Task: estimate the r2SCAN on r2SCAN+rVV10 geometries result for one Kr atom in amorphous ZrSiO4 (at one cell's lowest site, centred 1.82 Å from the nearest atom of the undisturbed glass, closest contact Kr to O 2.80 Å) (remark: not checked against measurements; a learned potential made the glass; bonds of the glass change).
Answer: ΔE_sol (free gas → dissolved state, negative if exothermic) 0.87 eV

Q: What does RPBE on r2SCAN geometries give for a substitutional K impurity at the Ta site (KTa) in Ta₄N₅ in I4/m, #87 (remark: not checked against measurements)?
A: The solution energy of K relative to bulk K and bulk Ta is 5.27 eV.

Task: estimate the RPBE on r2SCAN geometries result for interstitial Ge in Nb4N3 in I4/mmm (remark: not checked against measurements).
Answer: Ge defect formation energy (reference: elemental bulk Ge) 3.61 eV

Q: What does r2SCAN+rVV10 on rescaled r2SCAN geometries give for F trapped at a vacancy of C in MoC in P6̄m2, #187 (6 Mo and 8 C around F, counting C vacancy formation relative to pure C, F supplied by HF with loss of H₂) (remark: not checked against measurements)?
A: The heat of solution without zero-point correction is 2.00 eV and the ZPE-corrected solution energy (ZPE from r2SCAN) is 1.95 eV.